Computed values

monoclinic ZrSi<sub>3</sub>O<sub>8</sub> [No. 12] by GGA-PBE => average Zr-site bond length (6 nearest neighbors) 2.068 Å
monoclinic ordered ZrSe<sub>1.25</sub>S<sub>0.75</sub> [No. 8] by r²SCAN+D3(BJ) => average Zr-site bond length (6 nearest neighbors) 2.663 Å
monoclinic ZrHf<sub>2</sub>SiO<sub>8</sub> [No. 6] by r2SCAN meta-GGA => average Zr-site bond length (6 nearest neighbors) 2.090 Å